DFT results

- rhombohedral BiIn3O6 (space group R3, #146): RPBE calculated energy band gap 1.90 eV
- orthorhombic HfNiSi2 (space group Pmn2_1, #31), uniaxial [100] strain of -1.5%: PBE lattice constant a 3.808 angstrom, b-axis length 5.745 angstrom, lattice constant c 5.186 angstrom, D_calc 8.589 g/cc, average nearest-neighbour interatomic distance 2.454 angstrom, minimum first-shell distance around Ni 2.362 angstrom